DFT results

The reaction [C4H10O3Si]H* + Hf(NMe2)4 → [C4H10O3Si]Hf(NMe2)3* + HNMe2 (Hf(NMe2)4 = tetrakis(dimethylamido)hafnium) at a full inhibitor layer of butyltrihydroxysilane (bound by Si(nBu)(OH)3 + OH* → SiC4H11O3* + H2O; 4.2 per nm²), less one molecule per cell, on amorphous HfO$_2$ with 6.7 OH/nm² (A = 1.19 nm², P = 10 Pa) was studied in transition-state theory on rev-vdW-DF2//r2SCAN+rVV10 (remark: not checked against measurements; one patch of a glass that a learned potential made; the reference layer relaxed to a lower form; with estimated vibrations), where its lg(r$_{net}$ / s⁻¹) per site, competing pathways excluded, T = 150 °C equals 2.5, its lg(r$_{net}$ / s⁻¹) per site, competing pathways excluded, T = 250 °C equals 1.1 and its lg(r$_{net}$ / s⁻¹) per site, competing pathways excluded, T = 350 °C equals 0.1. The reaction C4H12NSi* → CH3* + C3H9NSi* at a full inhibitor layer of bis(dimethylamino)dimethylsilane (bound by SiMe2(NMe2)2 → SiC4H12N* + C2H6N*; 1.3 per nm²) on bare W(110) surface (surface cell area 1.48 nm²) was studied in transition-state theory on r2SCAN+rVV10 (remark: this method missed its lab check on layers' densities and losses; faster ways of decomposing weren't searched; the product can fall back, so it assumes a further step that takes 1 s; the products may lie far above their lowest places; with estimated vibrations), where its lg(r$_{net}$ / s⁻¹) per site, competing pathways excluded, T = 150 °C equals -5.6, its lg(r$_{net}$ / s⁻¹) per site, competing pathways excluded, T = 250 °C equals -4.7, its lg(r$_{net}$ / s⁻¹) per site, competing pathways excluded, T = 350 °C equals -4.0 and its lg(r$_{net}$ / s⁻¹) per site, competing pathways excluded, T = 450 °C equals -3.5. Within transition-state theory on HSE06-D3(BJ)//r2SCAN+rVV10, the reaction O-H* + Mo(MeCp)(CO)2(NO) → O-Mo(CO)2(NO)* + MeCpH (Mo(MeCp)(CO)2(NO) = dicarbonyl(methylcyclopentadienyl)(nitrosyl)molybdenum) at a full inhibitor layer of (dimethylamino)trimethylsilane (bound by SiMe3(NMe2) + H* → SiC3H9* + C2H7N; 2.8 per nm²) on amorphous SiO2 with 4.1 OH per nm² (1.45 nm² cell, gas at 10 Pa) (remark: not checked against measurements; a higher saddle may lie on the way; a structure isn't fully relaxed; from a constrained structure, not a true saddle; one patch of a glass that a learned potential made; the slab has a lower form; with estimated vibrations) is found to have a lg(r$_{net}$ / s⁻¹) per site, competing pathways excluded, T = 150 °C of -39.5, a lg(r$_{net}$ / s⁻¹) per site, competing pathways excluded, T = 250 °C of -32.2 and a lg(r$_{net}$ / s⁻¹) per site, competing pathways excluded, T = 350 °C of -27.2. The reaction [C4H9S]* + Mo(CO)6 → [C4H9S]Mo(CO)5* + CO at a full inhibitor layer of butanethiol (bound by BuSH → C4H9S* + ½ H2; 5.6 per nm²), less one molecule per cell, on pristine TiN(100) (A = 1.78 nm², P = 10 Pa) was studied in transition-state theory on optB88-vdW//r2SCAN+rVV10 (remark: not checked against measurements; an unconfirmed saddle; the reference layer relaxed to a lower form; with estimated vibrations), where its lg(r$_{net}$ / s⁻¹) per site, competing pathways excluded, T = 150 °C equals -27.5, its lg(r$_{net}$ / s⁻¹) per site, competing pathways excluded, T = 250 °C equals -22.6 and its lg(r$_{net}$ / s⁻¹) per site, competing pathways excluded, T = 350 °C equals -19.3. Within transition-state theory on rev-vdW-DF2//r2SCAN+rVV10, the reaction [C6H5O]* + HfCl4 → Cl* + [C6H5O]HfCl3 at a full inhibitor layer of phenol (bound by phenol → C6H5O* + ½ H2; 4.7 per nm²) on bare Cu(111) surface (A = 1.48 nm², P = 10 Pa) (remark: not checked against measurements; a lower path may exist; from a constrained structure, not a true saddle; the top may be a constrained point on the way into the layer; with estimated vibrations) is found to have a lg(r$_{net}$ / s⁻¹) per site, competing pathways excluded, T = 150 °C of -9.6, a lg(r$_{net}$ / s⁻¹) per site, competing pathways excluded, T = 250 °C of -7.7 and a lg(r$_{net}$ / s⁻¹) per site, competing pathways excluded, T = 350 °C of -6.3.